1. thermal ALD of HfSi from the hafnium precursor Hf(N(CH3)2)4 and the co-reactant SiH3CH3 on Si-terminated HfSi(210) (axes b < c < a), doses: 10 Pa for 2 s then 100 Pa for 10 s, with 5 s purges: a mean-field microkinetic model on r2SCAN+rVV10//rev-vdW-DF2 (worse than guessing on published processes) (remark: this model missed its lab check; growth from the precursor alone may be false; the model has no sink for the precursor's carbon, so any that stays limits growth; saturation is unsure, as dense layers rebuild the surface; no growth of HfSi, with solid SiC favoured; that may be false, as this functional puts deposition too far uphill) net per-cycle Hf growth at 200 °C 0.00 atoms/nm², net per-cycle Si growth at 200 °C 0.00 atoms/nm²